Computed values

At the HSE06 level, orthorhombic NbFeP [Pnma, no. 62] (remark: doubtful: it includes the strain energy of another functional's geometry) shows a ΔEf of -0.58 eV/atom.
At the GGA-PBEsol level, a neutral C vacancy (site 2 of 3) in Ta5Ti3C8 [C2/m] (32-atom cell, from the pure elements) shows an E_form of 0.68 eV.
At the HSE06 level, the (110) surface of Pd4In3Al [P4/mmm] (6.6 Å film) shows a workfunction of 4.55 eV.
According to r²SCAN, As substituting for Se (site 3 of 3) in Li2Ta2Se3S [P3m1] (1 in 12) has a lattice parameter a of 3.472 Å, a length of lattice vector c of 13.40 Å, an average bond length at the dopant site (6 nearest neighbors) of 2.594 Å and a change in average atomic volume of 0.426 %.
At the r²SCAN level, the point defect Ge_{Ta} (site 2 of 2) in triclinic Bi4Ta2O11 [P-1, no. 2] (1 in 4) shows a cell spin magnetic moment of 1 μ_B and a maximum site-projected spin moment of 0.198 μ_B.
According to MACE-MPA-0 (machine-learned potential), the point defect Zr_{Mo} in β-Mn-type Mo3Al2C (1 in 12) has an energy of substitution of -0.74 eV.
At the rVV10 level, a sheet of LiTlCl4 [C2/m] (3 layers) shows a cleaving energy of 0.25 J/m^2.
According to r²SCAN, a (110)-oriented cubic MgAg2Zn surface [Fm-3m, no. 225] (9.0 Å film) has a density of states within about 0.2 eV of the Fermi energy of 0.322 states/eV per atom.
According to HSE06, the (11-20) surface of corundum-type V2O3 [R-3c] (7.2 Å film) has a magnetic moment of 0.80 μ_B/atom.
At the optB86b-vdW level, the point defect S_{Se} in shandite-type Ni3In2Se2 (1 in 8) shows a density of states within about 0.4 eV of the Fermi energy of 0.513 states/eV per atom.
At the optB86b-vdW level, a (10-10)-oriented trigonal Sc3AsS2 surface [P-3m1, no. 164] (12.9 Å film) (remark: doubtful: it includes the strain energy of another functional's geometry) shows a surface energy of 1.46 J/m^2.
At the vdW-DF-C09 level, orthorhombic CaAg2GeS4 [I222, no. 23] shows a hole effective mass mh* harmonically averaged over directions of 0.408 m₀.
At the HSE06 level, the point defect V_{Ta}^0 in tetragonal TiTaRu6 [P4/mmm, no. 123] (32-atom cell, from the pure elements) (remark: doubtful: it includes the strain energy of another functional's geometry) shows an E_form of 4.35 eV.
At the r²SCAN level, cubic BaCuAs [P213, no. 198] shows a mean atomic volume of 25.1 Å³/atom.
According to LDA, trigonal SnGeTe3 [P-31m, no. 162] has a mean atomic volume of 30.1 Å³/atom.
At the GGA-PBEsol level, a (100) film of CaCuAl (about 14 Å thick (on the ordered crystal's own axes)) shows a lattice parameter a of 4.282 Å, a unit-cell edge length b of 7.729 Å, an average distance from each atom to its closest neighbor of 2.631 Å and a thickness between the outermost atoms of 13.09 Å.
At the PBEsol+DMFT level, the point defect Pb_{Mn} in rocksalt MnN [Fm-3m, no. 225] (1 in 16) (remark: not the ground state) shows a largest screened d-shell local moment in the paramagnetic phase of 3.909 μ_B and a largest unscreened (instantaneous) d-shell local moment of 4.058 μ_B.
According to HSE06, Bi substituting for Mg in geikielite (MgTiO3) [R-3] (1 in 8) has a calculated width of the largest electronic gap close to EF of 2.663 eV, a calculated ε(lowest unoccupied) − ε(highest occupied) of 1.243 eV, a cell spin magnetic moment of 1 μ_B and a maximum site-projected spin moment of 0.599 μ_B. In experiments on undoped MgTiO3 (R-3), the band gap is 3.7 eV (298 K).
According to r²SCAN, the point defect V_{Al}^0 (site 1 of 3) in tetragonal Ca2Pt3CuAl4 [P-4m2, no. 115] (30-atom cell) has a density of states within about 0.4 eV of the Fermi energy of 0.441 states/eV per atom.
At the HSE06 level, orthorhombic Ag2SbTe2Se [Cmc21, no. 36] shows a calculated band gap Eg of 0.00 eV.
According to HSE06, monoclinic Al3Ga3S6Te2Se [Cm, no. 8] has a ΔEf of -0.81 eV/atom.
According to GGA-PBEsol, orthorhombic SrYAgSSe2 [Cmcm, no. 63] has a mean atomic volume of 23.5 Å³/atom.
According to PET-OMAD-S (machine-learned potential), monoclinic CdN6 [C2, no. 5] has a ΔEf of 0.36 eV/atom. When CdN6 (Pbca) is measured, the formation enthalpy is 108 kcal/mol (298 K).
According to PBEsol+U, a (001)-oriented scheelite-type ScVO4 surface (7.9 Å film) has a VBM depth below vacuum of 7.76 eV.
According to r2SCAN+rVV10+SOC, the point defect S_{P} in tetragonal Ni8In2P [P4/mmm, no. 123] (1 in 4) has an energy of substitution of 0.67 eV.
According to r²SCAN, the point defect In_{Ga} in trigonal GaAl5 [P-3m1, no. 164] (1 in 4) has an energy of substitution of 0.54 eV.
At the r²SCAN level, Fe substituting for Ru (4-fold site) in Y3Ru3Ga8 [C2/m] (1 in 6) shows an energy of substitution of 0.58 eV.
At the MS1 level, a (010)-oriented monoclinic NaAlSe2 surface [C2/c, no. 15] (4.4 Å film) shows a VBM depth below vacuum of 5.99 eV.
According to r2SCAN+D3(BJ), a (11-20)-oriented rhombohedral Ti2NAs surface [R3m, no. 160] (9.4 Å film) has a surface energy of 2.31 J/m^2.
According to GGA-PBEsol, the point defect V_{Si}^0 (site 5 of 6) in trigonal SnGeSi6 [P3m1, no. 156] (32-atom cell) has a density of states within about 0.4 eV of the Fermi energy of 0.230 states/eV per atom.
According to SOGGA, the point defect Te_{Sb} (site 2 of 2) in trigonal In3AlAs2Sb2 [P3m1, no. 156] (1 in 8) has a calculated ε(lowest unoccupied) − ε(highest occupied) of 0.000 eV.
According to HSE06, the (101) surface of Sc5Cu4Al [P4/mmm] (12.6 Å film) (remark: doubtful) has a density of states within about 0.2 eV of the Fermi energy of 0.508 states/eV per atom.